HISS gives the H interstitial at SiO2/polar GaN interfaces (2.4 Å into the amorphous SiO2 from interface 2, the N face, (000-1), of GaN against SiO2, bonded to 1 O at charge +1, bonded to 1 Ga at charge -1) (remark: one site in one model; shallow levels aren't counted; its depth differs with its charge) a stable charge with the Fermi level at the VBM of GaN of 1 e and a stable charge with the Fermi level at the CBM of GaN of -1 e.